Calculated properties

Within PBE+U, trigonal TbSeVO₆ [P3̄1c] is found to have a unit-cell parameter a of 5.137 angstrom and a lattice parameter c of 9.802 angstrom.